Si(100)-(2×1), with one H on each dimer atom, etch step (*Si)2(*SiH)Si• + Cl2(g) → (*Si)2(*SiH)SiCl + Cl(g) (the dangling bond taking Cl from Cl2), 1.18 nm² cell; r2SCAN+rVV10 (remark: this method missed its lab check on barriers; other bonds change too; semilocal DFT tends to lower or remove radicals' barriers); E$_a$,rev (from adsorbed products): 3.39 eV; largest forward energy span between any two states of the reaction profile, including desorption: 1.89 eV
clean, OH-free siloxane surface of α-quartz SiO$_2$(0001), reaction BCl3 → BCl2* + Cl* (dissociative adsorption), cell area 1.44 nm²; RPBE//r2SCAN+rVV10 (remark: r2SCAN+rVV10 missed its lab check on barriers; another bond may react more easily; may be largely strain); reverse activation energy: 0.30 eV
clean (10$\bar{1}$0) face of GaN, reaction Mg(C5H5)2(g) → MgC5H5* + C5H5* (dissociative adsorption; MgC5H5 goes to the N atom and C5H5 to the Ga atom) at two top atoms that face each other across a trough (bare Ga and bare N), 1.32 nm² supercell; r2SCAN+rVV10 (remark: this method missed its lab check on barriers; a higher saddle may lie on the way; a lower path may exist; crowded by its periodic images; the saddle covers only a later part of the step; the saddle covers only part of the step); reverse activation energy: 0.18 eV
otherwise saturated H/Si(110) surface, reaction PH2* + H* → PH* + H2(g) (elimination from an adsorbed fragment; the group's H leaves with the other site's H) at two bonded surface atoms (Ge-PH2 and Ge-H), cell area 1.25 nm²; r2SCAN+rVV10 (remark: not checked against measurements; the path's product lies well above the lowest); activation barrier for the reverse reaction, starting from the adsorbed products: 0.06 eV
an O vacancy near the interface of amorphous Al2O3 on β-Ga2O3(-201), 0.7 Å into the amorphous Al2O3 from interface 2, total charge +2, reaction: H in the O vacancy + H on a nearby anion → the vacancy + H2; DFT (r2SCAN) (remark: one path at one site in one model; not checked against measurements); reverse activation energy: 0.15 eV
H/Ge(111) at a coverage of one H on every top-layer Ge atom, etch step (*Ge)GeF3 + HF(g) + HF(g) → *GeH + GeF4(g) + HF(g) (HF breaking the last Ge-Ge back bond, with a second HF as the proton's relay; once the site has reacted with 2 HF), cell area 1.25 nm²; r2SCAN+rVV10 (remark: this method missed its lab check on barriers; may include the relief of strain in an etched pit; other bonds change too); reverse activation energy from an intermediate: 0.89 eV
hydroxylated rutile SnO2(110), with 4.7 terminal OH and 4.7 bridging OH per nm², reaction O-H* + Sn(iPr)(NMe2)3 → O-Sn(iPr)(NMe2)2* + HNMe2 (first ligand exchange), 1.29 nm² cell; HSE06-D3(BJ)//r2SCAN+rVV10 (remark: r2SCAN+rVV10 missed its lab check on barriers; a barrierless path may exist; a lower path may exist; other bonds change too; sensitive to the slab's thickness); E$_a$,rev (from adsorbed products): 0.57 eV; maximum uphill energy along the full pathway through desorption, from any state to any later one: 0.50 eV
bare (110)-oriented GaP substrate, etch step *GaCl2 + Cl2(g) → *GaCl2-Cl + Cl (on 1 P), where Cl is shared with Ga (Cl2 splitting its Cl-Cl bond; once the site has reacted with 2 Cl2), cell area 1.25 nm²; r2SCAN+rVV10 (remark: not checked against measurements; a barrierless path may exist; a higher saddle may lie on the way; a lower path may exist; the molecule first splits at other atoms; the saddle covers only a later part of the step; the saddle covers only part of the step); reverse activation energy: 0.04 eV
O vacancy near the SiO$_2$/Si$_{0.75}$Ge$_{0.25}$(001) interface, Si$_{0.75}$Ge$_{0.25}$ coherently strained to Si, 0.9 Å into the Si0.75Ge0.25 from interface 1, total charge 0, reaction: Si-Si + H2O → Si-OH + H-Si; RPBE (remark: one path at one site in one model; the bonds that change differ from those named; not checked against measurements); reverse activation energy: 1.29 eV
silicon dangling-bond defect with one germanium, one oxygen and one silicon neighbor close to the interface of SiO$_2$ on Si$_{0.5}$Ge$_{0.5}$(001) strained to the silicon lattice constant, 0.7 Å into the Si0.5Ge0.5 from interface 2, total charge 0, reaction: Si-H + H′2 → Si-H′ + HH′; r2SCAN+rVV10 (remark: one path at one site in one model; the products have a lower arrangement; the same calculation in HSE06 missed its lab check); reverse activation energy: 1.38 eV
GaAs(110), with one OH on each top Ga and one H on each top As, etch step *Ga + *AsH + HF(g) + NH3(g) → *Ga-F + *AsH-H + NH3(g) (HF splitting its H-F bond over Ga and AsH, with NH3 as the proton's relay), 1.35 nm² cell; ωB97M-V//r2SCAN+rVV10 (remark: not checked against measurements; other bonds change too; the surface is metastable, as it has a lower form); reverse activation barrier relative to the adsorbed products: 0.39 eV
oxygen vacancy (V_O) close to the interface between amorphous La$_2$O$_3$ and amorphous SiO$_2$, 1.2 Å into the amorphous SiO2 from interface 1, total charge 0, reaction: Si-Si + H2O → Si-OH + H-Si; r2SCAN+rVV10 (remark: one path at one site in one model; a route with other bond changes is lower; not checked against measurements); reverse activation energy: 3.12 eV
bare monoclinic HfO2(-111), etch step *HfF + HF(g) → *HfF-F + H (on 1 O), where F is shared with Hf (HF splitting its H-F bond; once the site has reacted with 1 HF), 1.31 nm² cell; rev-vdW-DF2//r2SCAN+rVV10 (remark: not checked against measurements; a higher saddle may lie on the way; the saddle covers only a later part of the step; the saddle covers only part of the step); reverse activation energy: 0.05 eV